Calculated properties

hydrogen-covered (100) face of Si₀.₅Ge₀.₅ (2×1 phase, one H bound to each dimer atom), band of the bend of GeH bonded to Ge and two Si (2 modes per cell) at the reacting site after the step Si-H* + Hf(NMe2)4 → Si-Hf(NMe2)3* + HNMe2, A_cell = 1.2 nm² | rev-vdW-DF2 (remark: not checked against measurements; one random arrangement of the alloy; the product may have lower forms) | infrared intensity (per cell, field normal to the surface): 0.5 km/mol
CH2CHOH adsorbed on Cu(111) | r2SCAN+rVV10//rev-vdW-DF2 (remark: the same calculation in rev-vdW-DF2 missed its lab check on binding energies) | harmonic free energy of adsorption at 10 Pa (200 °C): 0.48 eV | harmonic free energy of adsorption at 10 Pa (300 °C): 0.71 eV | harmonic free energy of adsorption at 10 Pa (400 °C): 0.95 eV
OSG (SiCOH) with one methyl group per Si atom (modeled as Si₂₂C₂₂O₃₃H₆₆), reaction Si-CH3 + H2 → Si-H + CH4 of one molecule with one Si-CH3 bond, TS for breaking one 1.85 Å Si-C bond singled out for low TS energy, attacked Si center bearing 2 O and 2 C, outgoing C attached to 3 H and 1 Si with its other bonds 111°, 111° and 113° from the one that breaks | r2SCAN+rVV10 (remark: the glass is a bond-switching model; other bonds change too) | imaginary wavenumber with the rest of the glass held still: 1134 cm-1 | distance from the attacked Si to the leaving C: 2.17 Å | distance from the attacked Si to the molecule's attacking H: 1.69 Å | distance from the molecule's attacking H to the transferred H: 1.17 Å | distance from the leaving C to the transferred H: 1.32 Å
C15b AuBe₅, r²SCAN geometry | LAK | ballistic conductance per area (across the (001) plane): 0.572 ×10¹⁵ S/m² | ballistic conductance per area (across the (110) plane): 0.557 ×10¹⁵ S/m² | ballistic conductance per area (across the (111) plane): 0.555 ×10¹⁵ S/m²
InAs (F-43m) with C replacing 1.56% of the As atoms (2.8×10²⁰ cm⁻³), ordered neutral dopants, lattice constants fixed at pristine r2SCAN+rVV10 values | DFT (r2SCAN) (remark: not checked against measurements) | mean linear lattice strain if the cell were freed: -0.275 % | linear lattice strain per dopant density: -9.90 Å³ | calculated change in the band gap from the dopants' lattice strain alone: 0.045 eV
dissociation of adsorbed C₂H₂ into 2 adsorbed CH on the Si-terminated Mo₃Si(110) surface | rev-vdW-DF2 (remark: this method missed its lab check) | activation barrier from the adsorbed reactant: 0.96 eV | energy of the transition state relative to the gas-phase reactant: -1.34 eV
gaseous TaEtCl4, name: tetrachloro(ethyl)tantalum | binary-encounter-Bethe (BEB) theory on Hartree-Fock orbitals with an ωB97M-V threshold (remark: not checked against measurements; Hartree-Fock's electronic state may differ from DFT's) | peak total electron-impact ionization cross section: 20.9 Å² | electron energy at the peak of the ionization cross section: 74 eV
adsorbate-free Co(0001), reaction MoCl3* → MoCl2* + Cl* (further dissociation; following MoCl5 → MoCl4* + Cl* and then MoCl4* → MoCl3* + Cl*; the grafted Mo is bonded to five Co of the surface), lateral cell area of 0.84 nm² | r2SCAN+rVV10 (remark: the reference surface isn't in its lowest form) | Bader charge of the reacting Co atom at the transition state: 0.16 e | Bader charge of the reacting Mo atom at the transition state: 1.14 e | Bader charge of the reacting Cl atom at the transition state: -0.56 e
gaseous ZrCl2(NEt2)⁻, singlet, anion of: dichloro(diethylamido)zirconium | B2GP-PLYP-D3(BJ)//ωB97X-D3(BJ) | electronic energy of the triplet relative to the singlet: 0.28 eV
Ru(101̄0) slab with a single Sb-for-Ru substitution at 0.7 Å depth, Sb moves off-site on relaxation | r2SCAN+rVV10 on rescaled rev-vdW-DF2 geometries (remark: the same calculation in rev-vdW-DF2 missed its lab check on pure metals) | substitution energy (Sb taken from gaseous SbH3 minus 3/2 H2, Ru returned to solid Ru): -3.12 eV | segregation energy (from the like site 4.6 Å deep, negative if this site is favored): -2.68 eV
zincblende gallium antimonide (F4̄3m), Ni_Ga center | r2SCAN+rVV10 | unpaired electrons (charge 0): 1 | unpaired electrons (charge -1): 0.0 | unpaired electrons (charge -2): 1
hexagonal CaZn₅ (P6/mmm), r²SCAN geometry | DFT-PBEsol | product ρλ of resistivity and mean free path (constant mean free path, along a): 12.3 ×10⁻¹⁶ Ω m² | product ρλ of resistivity and mean free path (constant mean free path, along c): 10.8 ×10⁻¹⁶ Ω m² | product ρλ of resistivity and mean free path (constant mean free path, from the conductivity's mean over directions): 11.8 ×10⁻¹⁶ Ω m²